[LAK on r2SCAN geometries] amorphous InGaZnO4 generated with a cooling rate of 3 K/ps, Ga atom (bonded to 4 O at 1.82 to 1.93 Å), melt-quench model no. 4, without defects (remark: such values missed their lab check; a learned potential made the glass; the sign means little, as η is near 1): ⁷¹Ga C_Q = 11.3 MHz